Computed values

SiO$_{2}$(101) surface in the α-cristobalite phase with a silanol number of 4.9 OH/nm² (single silanols), etch step (*O)SiF3 + PF3(g) → *OPF2 + SiF4(g) (PF3 breaking the last Si-O back bond; once the site has reacted with 2 HF), 1.63 nm² surface cell; r2SCAN+rVV10; position of the slab's highest filled level prior to reaction, with the vacuum level set to zero: -8.25 eV; lowest unoccupied orbital energy of the initial slab on the absolute vacuum scale: -1.62 eV; highest occupied energy level of the slab relative to vacuum after the reaction step and removal of any gaseous product: -7.47 eV; slab LUMO energy vs. vacuum after reaction, with any gas-phase product removed: -1.49 eV